r²SCAN predicts that TiOs2Si2 [I4/mmm] (remark: the magnetic order is undecided) has a maximum local magnetic moment of 0.59 Bohr magnetons, a saturation magnetization of 0.11 T, an abs((N_↑ − N_↓)/(N_↑ + N_↓)) at E_F of 16 % and a lowest energy among non-FM spin configurations, referenced to FM of 1.9 meV per magnetic atom.
r²SCAN gives intermetallic Ti2Pd2In [P4/mbm, no. 127] (remark: the magnetic order is undecided) a magnetic moment of 0.00 μB per atom.
r²SCAN predicts that intermetallic U2Sn5Bi [Pmmm, no. 47] has a maximum local magnetic moment of 2.58 Bohr magnetons, a saturation magnetization of 0.00 T, an abs((N_↑ − N_↓)/(N_↑ + N_↓)) at E_F of 0.0 % and a lowest energy among non-FM spin configurations, referenced to FM of -102 meV per magnetic atom.
RPBE gives the (001) face of neodymium nickel lead antimonide (Nd4Ni2PbSb3) [Pmm2, no. 25] a RPBE energy barrier for dissociative chemisorption of H2(g) of 0.36 eV, a DFT-RPBE transition state energy for dissociative chemisorption of H2 of 0.36 eV and an E_ads(dissociated H2, adjacent fragments, RPBE) of 0.04 eV.
r²SCAN predicts that cesium barium hydride (Cs2BaH4) [I-42d, no. 122] has an enthalpy of formation of -0.37 eV atom⁻¹.
r2SCAN+rVV10 gives BaIO2Sb [P4/nmm, no. 129] an enthalpy of formation of -1.88 eV atom⁻¹.
r²SCAN predicts that GeO12Sr4Ti3 [Im-3m, no. 229] has a static relative permittivity ε_r screening a point charge of 146.4.
HSE06 predicts that ILuS [Pmmn, no. 59] has a computed band gap of 3.39 eV.
r2SCAN+rVV10 gives CsBeBN2 [P1] an average volume per atom of 14.2 Å3/atom.
VASP (PBEsol with hybrid band edges) gives silicon containing 10^16.1 In atoms/cm³ and 10^20 Sn atoms/cm³ as grown in a 10^0 bar hydrogen ambient at 550 °C (remark: an upper limit) a base-10 logarithm of the compensating charge per cubic centimeter of 12.
HSE06 predicts that Cl2Li4Te [Fddd, no. 70] has a computed band gap of 4.52 eV.
r2SCAN+U predicts that a neutral O vacancy in 2H-BaCoO3 [P63/mmc] (O-rich) has a formation energy of 1.81 eV.
Our DFT code (PBEsol) predicts that Ru: the Ru(0001) surface with 1 O, 2 Ru and 1 H added, structure b7b23d has an energy relative to the initial configuration of 0.31 eV.
r²SCAN gives intermetallic LaIr3Ga2 [P6/mmm, no. 191] a crystal density of 13.40 g/cm^3, a cohesive energy per atom of 5.91 eV atom⁻¹ and a density of states at the Fermi level of 0.56 per eV per atom.
the study of a defect (r2SCAN, against HSE06's band edges, with one trapped carrier's self-interaction removed) predicts that N_{O} in cuprous sulfate (Cu2SO4) [Fddd, no. 70] has a mid-gap defect formation energy in the most favourable chemical-potential limit of 1.90 eV.
HSE06 predicts that sodium lutetium gold sulfide (Na5Lu6AuS12) [C2, no. 5] has a magnetic moment of 0.00 μB per atom.